First-principles data

Ti₆AlSn (P6̄m2); r2SCAN+rVV10; average volume per atom: 17.1 Å³/atom
BaIrAs (P2₁3); DFT (r2SCAN); average volume per atom: 25.0 Å³/atom
Mg₁₄AlSn (P6̄m2); DFT (r2SCAN); average volume per atom: 22.1 Å³/atom
MnRh₄Ge₂ (R3̄m); DFT (r2SCAN); average volume per atom: 14.5 Å³/atom